Simulation summary

Calculations on gaseous RuBr4⁻ (quartet, anion of: ruthenium tetrabromide) with ωB97X-D3(BJ) (remark: a ground state's spin is unsure) yield a Ru-Br distance (center to ligand) of 2.417 Å, a smallest Br-Ru-Br angle of 92 degrees and a largest Br-Ru-Br angle of 161 degrees. With ωB97X-D3(BJ), we obtain for gaseous RuBr2(CO)⁻ (doublet, anion of: dibromo(carbonyl)ruthenium) a Ru-Br distance (center to ligand) of 2.436 Å, a Ru-C distance of 1.755 Å, a Br-Ru-Br angle of 161 degrees and a Br-Ru-C angle of 99 degrees.